Computed values

Q: What does DFT-r2SCAN give for Ti₄Ni₄Ge₇ in I4/mmm, no. 139?
A: The minimum Ni–Ge interatomic distance is 2.39 angstrom, the shortest Ge–Ge bond length is 2.47 angstrom and the minimum Ti–Ge interatomic distance is 2.56 angstrom.

Q: What does r2SCAN+rVV10 give for C₁₂H₂₆N₂O₁₀ in P-1, no. 2?
A: The minimum H–O interatomic distance is 0.99 angstrom, the minimum H–N interatomic distance is 1.02 angstrom, the minimum C–H interatomic distance is 1.09 angstrom and the minimum C–O interatomic distance is 1.23 angstrom.

Q: What does DFT-r2SCAN give for Ti2Zn3 in I4/mmm?
A: The shortest Zn–Zn bond length is 2.63 angstrom and the minimum Ti–Zn interatomic distance is 2.78 angstrom.

Q: What does DFT-r2SCAN give for Ce₃ScHf₂P₆ in C2/m, no. 12?
A: The minimum Hf–P interatomic distance is 2.67 angstrom, the minimum Sc–P interatomic distance is 2.69 angstrom and the minimum Ce–P interatomic distance is 2.88 angstrom.